DFT (r2SCAN) gives Sn on the In site in Li₂In₂STe₃ in #5 (1 in every 8 substituted) a unit-cell parameter a of 13.73 angstrom, a b-axis length of 6.381 angstrom, a unit-cell parameter c of 6.225 angstrom, an average bond length at the dopant site (4 nearest neighbors) of 2.850 angstrom and an atomic volume change ΔΩ/Ω0 of 0.597 %.